Calculated properties

We ran HSE06 ΔSCF on r2SCAN+rVV10 geometries on a surface Al atom (bonded to 3 N, and to N of the adsorbate; 1.8 Å below the adsorbate-free surface's top heavy atom) beside intact adsorbed NH3 on F-covered AlN(0001) (3 F per 4 topmost Al) (at a coverage of 1.00/nm²) (remark: its lab check passed, but had no case like this; the slab has an unscreened polarization field; the slab's own field lowers the top's lines by roughly 0.55 eV against the substrate's; its calibration, in a metal, may not carry over; a bond of the surface opens) and found that its Al 2p3/2 BE (vs. E_vac of the adsorbate-free surface, one-point calibration to experiment) is 80.08 eV.